Computed values

La2Pd3Zn4Al (P-4m2, #115), He(i)^0 defect, 30-atom cell, from the pure elements / PBEsol / formation energy E_f 1.8 eV
Sc4Ru3Fe (I4/mmm), (100) surface, 11.2 Å film / PBEsol / electron work function 4.1 eV
SrBi2O4 (R-3m), sheet, 1 layer / rev-vdW-DF2 / ionization energy 4.7 eV
TaNb2MoS8 (P-6m2, #187), Sb(Ta) defect, 1 in 4 / HSE06+D3(BJ) (remark: doubtful) / net spin magnetic moment per cell 7.74 μB
4Hb-tantalum disulphide, Pd(Ta) defect (site 1 of 2), 1 in 12 / rVV10 / substitutional energy 2.8 eV
InMn2GaO6 (R3) / r²SCAN / maximum spin magnetic moment on a single atom 4.123 μB
t-sodium tetrathioantimonate, (001) face, 10.8 Å film / r²SCAN / ionization energy 6.5 eV
La3P2S (P-3m1, #164) / r2SCAN+D4+SOC (remark: doubtful) / near-Fermi-level density of states (DOS, window half-width ≈ 0.4 eV) 0.328 states/eV per atom
molybdenum(V) fluoride (C2/c, #15), V(F)^0 defect (site 2 of 3), 36-atom cell / r2SCAN+rVV10 / net spin magnetic moment per cell 7 μB
Sn2Si9C (P3m1, #156), V(Sn)^0 defect (next to 4 Si), 36-atom cell / r²SCAN / near-Fermi-level density of states (DOS, window half-width ≈ 0.4 eV) 0.153 states/eV per atom
SnSeTe (Pnma, #62), (010) face, 8.0 Å film / MS-B86bl / electron affinity χ 4.3 eV
Fe2CoNi5 (Cmmm) / r²SCAN / near-Fermi-level density of states (DOS, window half-width ≈ 0.4 eV) 0.528 states/eV per atom / spin polarisation in the vicinity of the Fermi level -50.20 % / Voigt–Reuss–Hill shear modulus 109.0 GPa / Hill-averaged Young's modulus 279.1 GPa / maximum spin magnetic moment on a single atom 3.135 μB / formation energy referenced to the Cmmm phases of Co3Ni5 and Fe3Ni5 -49.33 meV/atom